formula & symmetry & theory & remark & B/G & longitudinal speed of sound [km/s] & transverse wave speed cT [km/s] & Debye-averaged speed of sound [km/s] & Debye temperature TD [K] & minimal lattice thermal conductivity (k_min) [W/m-K] \\
\hline
AgCu2La2 & Cmmm & r2SCAN meta-GGA & metallic, and in good metals electrons carry most of the heat & 3.41 & 3.33 & 1.53 & 1.72 & 180 & 0.44 \\
YbNiIn2 & Cmcm & r2SCAN meta-GGA & metallic, and in good metals electrons carry most of the heat & 2.16 & 3.59 & 1.92 & 2.15 & 233 & 0.55 \\